Formula; Symmetry; System; Method; Remark; Result
(11-20) Cd3 Mg2 Te5 surface; R3m, rhombohedral; t_film = 4.6 Å; PBEsol+D3; -; IP 5.67 eV
(110) Al5 Fe4 Ga1 surface; P4/mmm, tetragonal; t_film = 4.1 Å; GGA-PBEsol; -; surface energy 1.71 J m-2
L12 Fe3Pt; Pm-3m, cubic; platinum-site cadmium (Cd_Pt), 1 out of 8; BEEF-vdW; doubtful: it includes the strain energy of another functional's geometry; ΔE_sub 1.61 eV
(010) C2 K1 Rb1 surface; Pnma, orthorhombic; t_film = 11.4 Å; GGA-PBEsol; -; conduction band minimum below the vacuum level 0.75 eV
Be1 Te2 Zn1; Pmc21, orthorhombic; neutral tellurium vacancy (V_Te) (site 1 of 2), supercell size: 32 atoms; DD-RSH-CAM; -; "calculated maximum gap around the Fermi energy 2.486 eV; calculated highest occupied to lowest unoccupied eigenvalue gap 2.486 eV"
Sr3Al2Sn2; Immm; (100) surface, 11.1 Å film; rev-vdW-DF2; doubtful: it includes the strain energy of another functional's geometry; surface energy 0.90 J m-2
(010) Cd1 Cu2 S3 Se1 Si1 surface; Cm, monoclinic; t_film = 11.6 Å; DFT-LDA; -; calculated electronic band gap 1.06 eV
Ba1 O3 Zn2; Immm, orthorhombic; -; HSE06 hybrid DFT; -; volume per atom 13.4 A^3/atom
Cr1 Mo3; Pm-3n, cubic; chromium-site cobalt (Co_Cr), 1 out of 8; r2SCAN meta-GGA; -; density of states within about 0.4 eV of the Fermi energy 0.738 states/eV per atom
Ca1 Ni5; P6/mmm, hexagonal; neutral calcium vacancy (V_Ca), 36-atom simulation cell, Ni-rich chemical potentials; HSE06 hybrid DFT; doubtful: it includes the strain energy of another functional's geometry; defect formation energy 0.85 eV
(111) AuCu3-type YbTl3 surface; -; t_film = 8.2 Å; r2SCAN meta-GGA; -; density of states within about 0.2 eV of the Fermi energy 0.660 states/eV per atom
Sc3FeIn3Ge2; P31m; neutral Sc-on-Ge antisite, 27-atom cell; vdW-DF2; -; density of states within about 0.4 eV of the Fermi energy 0.732 states/eV per atom